First-principles data

Cl-terminated Si(100)-(2×1) (one Cl per dimer atom), one impact of a neutral 5 eV H atom, incident along the normal, on a line that passes 1.91 Å from Si 1.2 Å below the top and 0.14 Å from Si 2.5 Å below the top, slab at 0 K, at the moment of the greatest force on the projectile / DFT-r2SCAN (remark: not checked against measurements; one trajectory, not a mean) / potential energy (relative to the slab at rest and the projectile far away) 4.77 eV